gas-phase reaction Al(CH3CH(CH3)O)Cl2 → Al(CH3CH(CH2)O)Cl + HCl
functional: r2SCAN+rVV10//PBE0-D3(BJ)
remark: not checked against measurements
ΔH_298K of reaction: 249.5 kJ mol⁻¹

gas-phase reaction Hf(CH3O)(MeCp)2(CH3) + C6H5OH → Hf(OC6H5)(MeCp)2(CH3) + CH3OH, second reactant: a molecular model of a phenolic hydroxyl; surface modeled: an oxidised carbon mask, or a resist
functional: PBE0-D3(BJ)//ωB97X-D3(BJ)
remark: not checked against measurements
298 K reaction enthalpy: -18.8 kJ mol⁻¹